Calculated properties

DFT (LDA) gives SrCa3Pt in Pm-3m a density of states within about 0.2 eV of the Fermi level of 0.636 states/eV per atom. v2-sregTM gives Mo<sub>4</sub>Ir<sub>3</sub>Pt in Fmm2, #42 a density of states within about 0.2 eV of the Fermi level of 0.585 states/eV per atom. DFT-PBEsol gives Ca<sub>2</sub>Cu<sub>2</sub>PAs in P-6m2, #187 (ε_[1-100] = -0.8%, uniaxial) a density of states within about 0.2 eV of the Fermi level of 0.174 states/eV per atom, an energy relative to the unstrained cell of 0.652 meV/atom and a uniaxial stress, positive in tension of -1.358 GPa. rev-vdW-DF2 predicts that LaAg<sub>2</sub>GeSi in I4mm, #107 (-1.2% isotropic strain within the (001) plane) has a density of states within about 0.2 eV of the Fermi level of 0.246 states/eV per atom. TM gives TaTiGe in P-62m, #189 (remark: doubtful: the average over energy may be far from the value at the Fermi level itself, and can even change the other way) a density of states within about 0.2 eV of the Fermi level of 0.740 states/eV per atom. DFT-PBEsol predicts that La3Zn2Sn in P4/mmm has a density of states within about 0.2 eV of the Fermi level of 0.926 states/eV per atom, a shear modulus (Hill average) of 22.44 GPa, a Young's modulus (Hill average) of 59.09 GPa, an elastic constant C11 of 65.88 GPa, an elastic constant C12 of 44.74 GPa and an elastic constant C13 of 46.66 GPa. EV93 gives PdBi<sub>2</sub> in Cmce, #64 a density of states within about 0.2 eV of the Fermi level of 0.470 states/eV per atom. DFT-HSE06 predicts that La<sub>3</sub>ZnIn<sub>2</sub> in P4/mmm, #123 (+0.75% isotropic strain within the (001) plane) has a density of states within about 0.2 eV of the Fermi level of 0.590 states/eV per atom, an energy relative to the unstrained cell of 0.788 meV/atom and a mean in-plane stress, positive in tension of 0.494 GPa. DFT (LDA) gives Zr<sub>2</sub>Ir in I4/mcm, #140 a density of states within about 0.2 eV of the Fermi level of 1.109 states/eV per atom. DFT-r2SCAN gives Heusler Co<sub>2</sub>MnGa in Fm-3m, #225 (ε_[110] = +1.6%, uniaxial) a density of states within about 0.2 eV of the Fermi level of 0.697 states/eV per atom, a mean Fermi velocity of 2.283 10⁵ m/s, a spin polarisation near the Fermi level of 11.62 %, a largest spin moment on one atom of 3.026 μB, an energy relative to the unstrained cell of 2.550 meV/atom and a uniaxial stress, positive in tension of 4.180 GPa. Experiment gives unstrained Co2MnGa (L21, Fm-3m) an ordered moment of 3 μB (for Mn). OFR2 gives AuAg<sub>4</sub>In in P3m1, #156 (remark: doubtful) a density of states within about 0.2 eV of the Fermi level of 0.261 states/eV per atom. DFT-PBEsol gives Sc2ZrMg in Pmm2 a density of states within about 0.2 eV of the Fermi level of 1.381 states/eV per atom, a mean Fermi velocity of 1.995 10⁵ m/s, a shear modulus (Hill average) of 29.91 GPa, a Young's modulus (Hill average) of 76.91 GPa, a Drude plasma energy (mean over directions) of 2.840 eV and a resistivity times mean free path, ρλ (mean over directions) of 14.61 10⁻¹⁶ Ω m². DFT-HSE06 gives Ti<sub>2</sub>Au in I4/mmm, #139 a density of states within about 0.2 eV of the Fermi level of 0.276 states/eV per atom and a mean Fermi velocity of 5.837 10⁵ m/s. DFT-PBEsol predicts that IrCo<sub>7</sub> in Fm-3m, #225 (same cell size and shape as IrRh<sub>7</sub>) has a density of states within about 0.2 eV of the Fermi level of 1.416 states/eV per atom, a spin polarisation near the Fermi level of -71.51 % and a largest spin moment on one atom of 1.935 μB. DFT-PBEsol gives TiIrNiZn in I-4m2, #119 a density of states within about 0.2 eV of the Fermi level of 0.380 states/eV per atom, a mean Fermi velocity of 5.113 10⁵ m/s, a shear modulus (Hill average) of 78.64 GPa, a Young's modulus (Hill average) of 210.1 GPa, an elastic constant C11 of 267.9 GPa and an elastic constant C12 of 169.6 GPa. DFT-HSE06 gives MgMoRh2 in P4/mmm a density of states within about 0.2 eV of the Fermi level of 0.469 states/eV per atom. rVV10 predicts that ZrWS<sub>4</sub> in P2/m, #10 has a density of states within about 0.2 eV of the Fermi level of 0.571 states/eV per atom, a shear modulus (Hill average) of 29.94 GPa, a Young's modulus (Hill average) of 73.60 GPa and a Poisson's ratio (Hill average) of 0.229. DFT-PBEsol predicts that Sc<sub>4</sub>PSe<sub>3</sub> in Pm-3m, #221 (-1% isotropic strain within the (111) plane) (remark: doubtful) has a density of states within about 0.2 eV of the Fermi level of 0.458 states/eV per atom. DFT (LDA) predicts that Mg<sub>3</sub>Pd<sub>2</sub>CuGa<sub>3</sub> in P-62m, #189 has a density of states within about 0.2 eV of the Fermi level of 0.364 states/eV per atom. DFT-HSE06 predicts that IrAgCu<sub>2</sub> in P4/mmm, #123 has a density of states within about 0.2 eV of the Fermi level of 0.594 states/eV per atom, a mean Fermi velocity of 5.088 10⁵ m/s, a shear modulus (Hill average) of 46.94 GPa, a Young's modulus (Hill average) of 127.9 GPa, an elastic constant C11 of 212.3 GPa and an elastic constant C12 of 146.3 GPa. optB88-vdW predicts that HfZr<sub>2</sub>CN<sub>2</sub> in I4mm, #107 has a density of states within about 0.2 eV of the Fermi level of 0.266 states/eV per atom. DFT-PBEsol predicts that V<sub>3</sub>Mo<sub>3</sub>Ni<sub>2</sub> in R32, #155 has a density of states within about 0.2 eV of the Fermi level of 1.477 states/eV per atom, a spin polarisation near the Fermi level of 1.11 % and a largest spin moment on one atom of 0.044 μB. DFT-PBEsol predicts that CuGe<sub>4</sub>S<sub>2</sub>Se<sub>3</sub> in R3m, #160 has a density of states within about 0.2 eV of the Fermi level of 0.339 states/eV per atom. DFT-HSE06 predicts that Hf<sub>3</sub>NbBi<sub>2</sub>P<sub>2</sub> in P3m1, #156 has a density of states within about 0.2 eV of the Fermi level of 0.282 states/eV per atom.